Simulation summary

Formula	Space group	Functional	Incompressibility [GPa]
tetragonal Co<sub>2</sub>Ga<sub>2</sub>Gd	I4/mmm, #139	r²SCAN	100
rhombohedral AlCo<sub>3</sub>NiSi<sub>3</sub>	R3, #146	r²SCAN	221
cubic AlAuZr	F-43m, #216	r²SCAN	128
orthorhombic CoLa<sub>2</sub>O<sub>4</sub>	-	r2SCAN+U	135
V4SiC3	P63/mmc	r²SCAN	253
MgNiAl2O6	R-3	r²SCAN	223
orthorhombic GePtZr	Pnma, #62	r2SCAN+D4	186
MgCuAs	P4/nmm	r²SCAN	87